unsupported 6-cation-layer HfO2 (101) slab cleaved from the tetragonal P42/nmc phase, indexed on a 3.6 × 3.6 × 5.2 Å cell, with 2 H2O taken up on each face, doped with 1 Si for Hf per 45 Å² cell, dopants in the second cation layer at the face with the lower vacuum level before doping; r2SCAN+rVV10 (remark: not checked against measurements); site-averaged silicon effective coordination number 4.0; average nearest-neighbor bond length of Si 1.676 Å; average q_Bader(Si) 3.21 e; bond-vector change averaged over bonds far from the dopants 0.13 Å